Computed values

monoclinic Cd<sub>5</sub>S<sub>2</sub>Se<sub>2</sub>Te (Cm), Sb at the Te position (Sb<sub>Te</sub>), site fraction 1/4
functional: HSE
substitution energy: 1.99 eV